First-principles data

Crystal  Space group  Case  Method  Result
Ga4GeSb2Se  I-42m  -  r2SCAN+rVV10+SOC  V/N 26 Å³ per atom
Ni2CaSiAs  I4mm  -  PBEsol+DMFT  largest paramagnetic-state d-shell local moment at long times 0.075 Bohr magnetons; largest instantaneous d-shell magnetic moment 0.966 Bohr magnetons; quasiparticle mass renormalisation 1.232
ordered YSe0.5S0.5  R3m  -  MACE-MPA-0 (machine-learned potential)  C44 62.76 GPa; VRH Poisson's ratio 0.251; longitudinal acoustic velocity (polycrystalline average) 5.338 km s⁻¹; transverse wave speed cT in a polycrystalline solid 3.078 km s⁻¹; θD from the mean sound velocity 357.4 K
Fe2PtPd  P4/mmm  +2.4% biaxial strain in the (001) plane  PBEsol+DMFT  calculated Eg 0.0 eV
francium potassium bromide FrKBr2  R-3m  -  HSE06  calculated Eg 5.1 eV
Al3W3Nb2TaTi3  Imm2  +1% biaxial strain parallel to (001)  r2SCAN  longest center-to-vertex distance in the Ta coordination polyhedron 2.780 Å; out-of-plane strain normal to (001) -1.303 %
ScRbGeCl6  P312  -1.5% biaxial strain parallel to (10-10)  PBEsol  strain energy 0.799 meV per atom; average in-plane stress (tensile positive) -0.281 GPa
CaHfTiPt2  I-4m2  -  r2SCAN  density of states within about 0.2 eV of the Fermi energy 0.539 states/eV per atom; Drude ħω_p (rms average over x, y and z) 2.979 eV; ħω_p,ab 2.757 eV; intraband plasma energy for polarisation parallel to the c axis 3.381 eV; ρ0λ averaged over transport directions 23.16 10⁻¹⁶ Ω m²; resistivity–mean free path product in the basal plane 28.80 10⁻¹⁶ Ω m²